DFT results

CuSc$_{2}$Y [Cmcm] was studied in DFT (PBEsol), where its frequency of the lowest Γ-point optical mode (negative values denote imaginary frequencies) equals 74.12 cm-1.
Within rigid-ion Morse (force field), NiGeO$_{3}$ [R-3] is found to have a frequency of the lowest Γ-point optical mode (negative values denote imaginary frequencies) of 169.3 cm-1.
BiFeO$_{4}$ [I4$_{1}$md] was studied in SevenNet-0 (machine-learned potential), where its frequency of the lowest Γ-point optical mode (negative values denote imaginary frequencies) equals 78.88 cm-1.
Mn$_{4}$WTi$_{5}$ [P4/mmm] was studied in r2SCAN meta-GGA, where its frequency of the lowest Γ-point optical mode (negative values denote imaginary frequencies) equals 45.89 cm-1.
Within SevenNet-0 (machine-learned potential), Zn$_{5}$PtLa$_{6}$ [Cmmm] is found to have a frequency of the lowest Γ-point optical mode (negative values denote imaginary frequencies) of 21.68 cm-1.
Pt4AuCu [P4/mmm] was studied in DFT (PBEsol), where its frequency of the lowest Γ-point optical mode (negative values denote imaginary frequencies) equals 49.57 cm-1.
Within DFT (PBEsol), La$_{3}$Te$_{2}$S [P-3m1] is found to have a frequency of the lowest Γ-point optical mode (negative values denote imaginary frequencies) of 79.68 cm-1.
Y2IrSi2 [P4/mbm] was studied in DFT (PBEsol), where its frequency of the lowest Γ-point optical mode (negative values denote imaginary frequencies) equals 27.84 cm-1.
Ir$_{5}$W$_{4}$Ta [P4/mmm] was studied in PET-OMat-S (machine-learned potential), where its frequency of the lowest Γ-point optical mode (negative values denote imaginary frequencies) equals 48.07 cm-1.
Within PET-OMat-S (machine-learned potential), Ni$_{2}$PdCo [P4/mmm] is found to have a frequency of the lowest Γ-point optical mode (negative values denote imaginary frequencies) of 116.4 cm-1.
Al$_{2}$TeSe$_{4}$ [I4/m] was studied in PET-OMat-S (machine-learned potential), where its frequency of the lowest Γ-point optical mode (negative values denote imaginary frequencies) equals 98.31 cm-1.
Cu$_{4}$Au [I4/m] was studied in PET-OMat-S (machine-learned potential), where its frequency of the lowest Γ-point optical mode (negative values denote imaginary frequencies) equals 112.3 cm-1.
Within DFT (PBEsol), TiIn2 [Cmmm] is found to have a frequency of the lowest Γ-point optical mode (negative values denote imaginary frequencies) of 93.70 cm-1.
Within SevenNet-0+D3(BJ) (machine-learned potential), TiHfB$_{4}$ [I-4m2] is found to have a frequency of the lowest Γ-point optical mode (negative values denote imaginary frequencies) of 176.4 cm-1.
Ta$_{3}$HfSi$_{2}$ [Fmm2] was studied in DFT (PBEsol), where its frequency of the lowest Γ-point optical mode (negative values denote imaginary frequencies) equals 106.6 cm-1.
Within EAM (force field), CoAl5 [P-3m1] is found to have a frequency of the lowest Γ-point optical mode (negative values denote imaginary frequencies) of 64.73 cm-1.
Within DFT (PBEsol), NiPd$_{2}$Pt$_{2}$Fe$_{4}$ [C2/m] is found to have a frequency of the lowest Γ-point optical mode (negative values denote imaginary frequencies) of 93.27 cm-1.
Within MACE-MPA-0 (machine-learned potential), PdRh$_{5}$Mn$_{6}$ [Cmmm] is found to have a frequency of the lowest Γ-point optical mode (negative values denote imaginary frequencies) of 84.21 cm-1.
La3Ag3In [P-1] was studied in SevenNet-0 (machine-learned potential), where its frequency of the lowest Γ-point optical mode (negative values denote imaginary frequencies) equals 24.64 cm-1.
Within PET-OMat-S (machine-learned potential), Y8InSe4 [I4/m] is found to have a frequency of the lowest Γ-point optical mode (negative values denote imaginary frequencies) of 35.84 cm-1.
Within rev-vdW-DF2, TiHf$_{3}$Te$_{8}$ [R-3m] is found to have a frequency of the lowest Γ-point optical mode (negative values denote imaginary frequencies) of 26.52 cm-1.
Within DFT (PBEsol), Al$_{6}$Rh$_{5}$Ru [Immm] is found to have a frequency of the lowest Γ-point optical mode (negative values denote imaginary frequencies) of 139.8 cm-1.
Sn$_{2}$Ag$_{8}$Mg [C2/m] was studied in SevenNet-l3i5 (machine-learned potential), where its frequency of the lowest Γ-point optical mode (negative values denote imaginary frequencies) equals 49.20 cm-1.
In$_{4}$GeS$_{3}$ [Pmmn] was studied in SevenNet-l3i5 (machine-learned potential) (remark: doubtful: it relaxed to a cell whose proportions differ from the given one's by over 8%), where its frequency of the lowest Γ-point optical mode (negative values denote imaginary frequencies) equals -86.49 cm-1.